DFT results

LAK on r2SCAN geometries gives an O atom (bonded to 1 In and 2 Ga; 2.94 Å from the defect) at an O vacancy holding two H (charge 0; as two H on metals; the missing O was bonded to 1 In and 2 Ga; nearest metals Ga at 2.0 Å, Ga at 2.0 Å, In at 2.4 Å, Zn at 2.9 Å and Zn at 3.0 Å) in amorphous-phase InGaZnO4 (remark: such values missed their lab check; a learned potential made the glass) a C_Q(¹⁷O) of 5.45 MHz.

ωB97M-V//ωB97X-D3(BJ) gives the gas-phase dissociative ionization e⁻ + IrCp(OH2) → Ir(OH2) + Cp⁺ + 2 e⁻ (remark: not checked against measurements; includes a large, rough spin-orbit shift; a ground state's spin is unsure) a thermochemical threshold at 0 K of 11.76 eV.

HSE06 gives V_O near the a-HfO2/a-InGaZnO4 interface (at a depth of 4.1 Å in amorphous InGaZnO4 from interface 2, with 1 Ga and 3 In nearest neighbors) (remark: one site in one model) a M_tot (spin) for charge state +1 of 1 μ_B, a shortest Ga-In distance across the vacancy in charge state +1 of 3.15 Å and a largest local magnetic moment by Hirshfeld analysis, on In, charge state +1 of 0.19 μ_B.

LAK on r2SCAN geometries gives an In atom (neighbours O at 2.06, 2.09, 2.22, 2.23 and 2.35 Å; nearest metal Zn at 3.26 Å; 2.27 Å from the defect) at an O vacancy (charge +1; the missing O was bonded to 4 In; nearest metals In at 1.7 Å, In at 2.2 Å, In at 2.3 Å, In at 2.4 Å and Zn at 3.7 Å) in amorphous 5:1:6 indium-gallium-zinc oxide (remark: a learned potential made the glass; it may ionize in a larger cell; this form is never the stable one in HSE06) a spin-up minus spin-down s-electron count in the atomic PAW sphere of 0.006 electrons, a l = 1 projected spin population in the atom's PAW augmentation sphere of -0.002 electrons and an atomic d spin population ρd within the PAW radius of 0.000 electrons.

rev-vdW-DF2 gives an ordered monolayer of the thiol C12H10S (R-SH → RS* + ½ H2, R = biphenyl-4-yl) on unmodified tungsten (110) (4.04 molecules/nm², 2 per cell) (remark: not checked against measurements) a SAM formation energy per molecule vs the unfunctionalized surface and gas-phase precursor (negative if exothermic) of -3.07 eV, a ΔE_rxn per unit area (vs uncoated surface + gas, negative if exothermic) of -12.4 eV/nm² and a substrate workfunction (WF) before SAM deposition of 5.07 eV.

r2SCAN+rVV10 predicts that the reaction Ni* + en(g) → Ni(en)* (en = ethylenediamine) at a top Ni atom (originally bonded to 5 Cl) on (10-14) facet of NiCl2 (surface unit cell of 1.44 nm²) (remark: not checked against measurements) has a ΔE_rxn for the ligand-uptake step of -2.23 eV.

RPBE//r2SCAN+rVV10 predicts that the reaction Ru(dmbd)(CO)3 → Ru(dmbd)(CO)2* + CO* (Ru(dmbd)(CO)3 = tricarbonyl(2,3-dimethylbutadiene)ruthenium) on bare Mo(110) slab (1.12 nm² surface unit cell) (remark: not checked against measurements) has a reaction energy to the adsorbed products relative to the separated reactants (annealed surface) of -2.37 eV.

LAK on r2SCAN geometries gives a Ga atom (bonded to 5 O; to 4 O without the defect; 3.20 Å from the defect) at an O vacancy (charge 0; the missing O was bonded to 1 Ga and 3 Zn; nearest metals Zn at 1.5 Å, Zn at 1.6 Å, Zn at 1.9 Å, Ga at 2.6 Å and Zn at 3.1 Å) in amorphous In-Ga-Zn oxide (In:Ga:Zn = 1:3:6) (remark: such values missed their lab check; a learned potential made the glass; includes a lasting rearrangement of the glass) a ⁷¹Ga quadrupole coupling C_Q (eQV_zz/h) of -12.1 MHz.

rev-vdW-DF2 predicts that the fragmentation of surface-bound Mo(NH)I2 into surface-bound MoI2 and NH on the (001) face of beta-Mo2N terminated by molybdenum and nitrogen has a transition-state Mo–N bond length for the bond being broken of 2.81 Å, an abs(ν_imag) at the TS, rigid slab of 91 cm^-1, a net Bader charge of the adsorbate at the transition state of -1.04 e and a ZPE correction to the forward barrier of -0.02 eV.

scalar-relativistic Hartree-Fock gives an isolated pair of neutral Fe and In atoms (lowest electronic state found, head-on collision, by centre-of-mass energy) (remark: not checked against measurements) an internuclear separation at closest approach for E = 1 eV of 2.335 Å, an internuclear separation at closest approach for E = 3 eV of 2.053 Å, an internuclear separation at closest approach for E = 10 eV of 1.714 Å, an internuclear separation at closest approach for E = 30 eV of 1.419 Å, an internuclear separation at closest approach for E = 100 eV of 1.112 Å and an internuclear separation at closest approach for E = 300 eV of 0.847 Å.

r2SCAN with spin–orbit coupling + Boltzmann transport with a constant mean free path gives tetragonal Y2Au2In [P4/mbm] (relaxed using the r2SCAN functional) (remark: not checked against measurements) an orbital magnetoresistance with the field perpendicular to the current (three-axis average, field × mean free path = 100 T nm) of 2.1 %, an orbital magnetoresistance with the field perpendicular to the current (three-axis average, field × mean free path = 1000 T nm) of 49 %, a longitudinal orbital MR ratio [ρ(B) − ρ(0)]/ρ(0) at Bℓ = 100 T nm, three-axis mean of 1.0 % and a longitudinal orbital MR ratio [ρ(B) − ρ(0)]/ρ(0) at Bℓ = 1000 T nm, three-axis mean of 14 %.

RPBE//r2SCAN+rVV10 predicts that the reaction SiMe3* → SiMe2* + Me* (further dissociation; following SiMe3(NMe2) → SiMe3* + NMe2*; the grafted Si is bonded to one Al of the surface) on uncovered Al(111) surface (surface cell area 1.10 nm²) (remark: not checked against measurements) has an activation barrier relative to the start of the reaction pathway of 1.31 eV and a backward reaction barrier of 1.03 eV.

HSE06 gives Pt at an interstitial site (Pt_i) in α-quartz SiO2 (lowest-energy structure taken separately for each charge) (remark: not checked against measurements) a formation energy change ΔE_form at the VBM for defect charge +2 and a -1.5% hydrostatic change in cell volume of 33 meV, a formation energy change ΔE_form at the VBM for defect charge +2 and a +1.5% hydrostatic change in cell volume of -19 meV, a formation enthalpy change of the defect in charge state +2 with -2% equibiaxial strain in the (001) plane, Fermi energy at the valence-band edge of 128 meV, a formation enthalpy change of the defect in charge state +2 with uniaxial loading along [100] to -1% strain, preferred orientation, Fermi energy at the valence-band edge of 8 meV and a formation enthalpy change of the defect in charge state +2 with uniaxial loading along [100] to +1% strain, preferred orientation, Fermi energy at the valence-band edge of -40 meV.

r2SCAN+rVV10 gives wurtzite AlN with Li on 8.33% of the cation sites and Ta on 8.33% of the cation sites (stress-free, one quasi-random Al40Li4Ta4N48 cell, single domain) (remark: this method missed its lab check) a piezoelectric tensor component d33 of 12.9 pm/V, a piezoelectric tensor component d31 of -4.3 pm/V, a piezoelectric tensor component d15 of -2.4 pm/V and a d33,f of a substrate-clamped film along the c axis of 9.04 pm/V.

scalar-relativistic r2SCAN gives an isolated pair of neutral Nb and Ru atoms (lowest electronic state found, classical scattering by the repulsive part of the potential, Nb striking Ru at rest, by laboratory energy) (remark: not checked against measurements) a nuclear stopping cross-section εn at an incident energy of 192 eV of 416 eV Å², a nuclear stopping cross-section εn at an incident energy of 576 eV of 851 eV Å², a nuclear stopping cross-section εn at an incident energy of 1919 eV of 1680 eV Å² and a nuclear stopping cross-section εn at an incident energy of 5758 eV of 2670 eV Å².

CCSD(T)//ωB97X-D3(BJ) gives the gas-phase dissociative ionization e⁻ + GaMe(NH2) → GaMe + NH2⁺ + 2 e⁻ (remark: not checked against measurements) a thermochemical threshold at 0 K of 13.23 eV.

rev-vdW-DF2//r2SCAN+rVV10 predicts that the reaction Al* + 3 F* + 3 HBr(g) → Al vacancy + AlBr3(g) + 3 HF(g) at a top Al atom (originally bonded to 5 F) on 5-coordinate surface site on α-AlF3(01-12) (surface unit cell of 1.92 nm²) (remark: r2SCAN+rVV10 missed its lab check on which materials etch) has an overall reaction energy, normalised to the number of atoms removed of 5.49 eV.

r2SCAN-D4//ωB97X-D3(BJ) predicts that the gas-phase dissociative ionization e⁻ + AlMe3(thf) → AlMe2(thf) + CH3⁺ + 2 e⁻ (thf: tetrahydrofuran) (remark: not checked against measurements) has a thermochemical threshold at 0 K of 13.53 eV.

PBEsol on HSE06 geometries gives vanadium at an interstitial site in Si (charge +1, spin 2, about D2d symmetry, nucleus: Si with 4 Si at 2.35 to 2.41 Å and 1 V at 2.74 Å, 2.74 Å from the atom with the most spin, mean of 4 alike) (remark: the ground state is unsure; not a gapped ground state in this method; the isotropic part lacks core polarization) a Si-29 contact hyperfine constant of 0.95 MHz and an axial component b of the ²⁹Si hyperfine tensor (A∥ = a + 2b) of -2.29 MHz.

r2SCAN + one-dimensional multiphonon theory with HSE06 coupling gives Ta at an interstitial site (Ta_i) in baddeleyite-type HfO2 (net magnetization 1 μB (q = +2), 0 μB (q = +1)) (remark: other routes probably dominate; near or past the s-wave limit, so it only shows fast capture; such values missed their lab check badly, and real capture can be far faster) an electron capture cross section by direct multiphonon emission at 300 K for the defect in charge state +2 of 4.6e-14 cm².

r2SCAN+rVV10 predicts that Ca and Ta co-doped wurtzite AlN (8.33% and 4.17% of cation sites, respectively) (cell and ions relaxed to zero stress, one Al42Ca4Ta2N48 SQS cell, single ferroelectric domain) has an electronic (clamped-ion) part of the piezoelectric coefficient e33 of -0.46 C/m², an e33, ionic part of 2.15 C/m² and a clamped-ion C33 of 426 GPa.

RPBE on rescaled r2SCAN geometries predicts that Cl trapped at a vacancy of Al in CuAl2 [I4/mcm] (remark: not checked against measurements) has a log₁₀(N_vac/N_host) for a trapped Cl fraction of 0.5 at T = 100 °C of -20.2, a log₁₀(N_vac/N_host) for a trapped Cl fraction of 0.5 at T = 400 °C of -11.6 and a log₁₀(N_vac/N_host) for a trapped Cl fraction of 0.5 at T = 800 °C of -7.6.

LDA gives a 5-layer stack of MoS2 in AbA CaC AcA CaC AcA stacking (stacking written from the bottom layer up, anion sites capitalized) (remark: not checked against measurements; the LDA lacks long-range dispersion) an Eb per interface of 12.79 meV Å⁻².

r2SCAN-D4//ωB97X-D3(BJ) gives the gas-phase dissociation MoOCl(OH) → MoCl(OH) + O (remark: not checked against measurements) a bond dissociation energy D_0 of 6.81 eV.

B2GP-PLYP-D3(BJ)//ωB97X-D3(BJ) gives gaseous AlF2I (name: difluoroiodoaluminium) a vertical ionization energy of 10.53 eV and an adiabatic IE of 10.13 eV.

transition-state theory on optB88-vdW//r2SCAN+rVV10 predicts that bis(ethylcyclopentadienyl)ruthenium adsorbed on a full inhibitor layer of trichloro(propyl)silane (bound by Si(nPr)Cl3 → SiC3H7Cl2* + Cl*; 2.0 per nm²) on bare Cu(111) slab (10 Pa gas pressure, 1.48 nm² cell) (remark: not checked against measurements; with estimated vibrations) has a log10 θ_mol,eq (fractional, non-reactive) at 250 °C of -4.6.

ωB97X-D3(BJ) predicts that gaseous IrO2H2⁻ (triplet, anion of: dihydridodioxoiridium) (remark: a ground state's spin is unsure) has a net atomic charge of iridium in the Hirshfeld scheme of 0.09 e, a partial charge per O atom (Hirshfeld) of -0.48 e, a partial charge per H atom (Hirshfeld) of -0.07 e, a Hirshfeld spin density on Ir of 0.90, a Hirshfeld spin population on each O atom of 0.53 and a Hirshfeld spin population on each H atom of 0.02.

PBEsol (partly with r2SCAN force constants) + T-matrix and Boltzmann transport predicts that substitutional Zr on the C site (Zr_C) in 3C-SiC [F-43m] (neutral, off-site Zr, vacancy–interstitial-like, defect concentration 1×10²⁰ cm⁻³) (remark: the same calculation in r2SCAN missed its lab check; may not be converged in the phonon mesh; from a small supercell, whose images affect the defect strongly) has a κL at 200 K of 165 W m⁻¹ K⁻¹, a κL at 400 K of 109 W m⁻¹ K⁻¹ and a κL at 600 K of 84.4 W m⁻¹ K⁻¹.

r2SCAN+rVV10 predicts that one Kr atom in a-SiCN:H with 39 at.% H (modeled as Si36N22C28H54) (one amorphous cell, at the diffusion path's bottleneck, nearest atom 1.34 Å from its center in the gas-free matrix, minimum penetrant–matrix distance Kr–H 2.40 Å) (remark: the glass is a bond-switching model) has a distance covered in the barrier-crossing hop of 4.5 Å, a largest net atomic displacement in the glass network on barrier crossing of 2.1 Å, an activation energy for that single hop out of the shallower well (coarser computational settings) of 0.29 eV and an Em of that single hop from its lower-energy site (coarser settings) of 2.25 eV.

r2SCAN+rVV10 predicts that a freestanding Hf0.5Zr0.5O2 membrane with (100) faces and 8 cation layers, derived from the tetragonal P42/nmc polymorph (top and bottom each with 2 replacement(s) of one O by 2 F per 37 Å² cell, alternating atomic layers of Hf and Zr, (hkl) in the 3.6 × 3.6 × 5.2 Å setting) (remark: the same calculation in HSE06 missed its lab check; it may have no barrier to the lower form; only metastable; the k-mesh can miss a band edge) has an IE from the bulk valence band edge (two-face mean) of 9.91 eV.

ωB97M-V//ωB97X-D3(BJ) predicts that gaseous Mg(SMe)2 (name: bis(methanethiolato)magnesium) has a ΔE for cation relaxation from the neutral equilibrium structure of -0.26 eV and a ΔE for anion relaxation from the neutral equilibrium structure of -0.69 eV.

r2SCAN with semicore states predicts that an In atom (bonded to 5 O at 2.10 to 2.18 Å) in amorphous In-Zn-O with In:Zn = 1:3 (melt-quench model no. 3, without defects) (remark: such values missed their lab check, which had only other elements; a learned potential made the glass) has a QCC C_Q for In-115 of 234 MHz.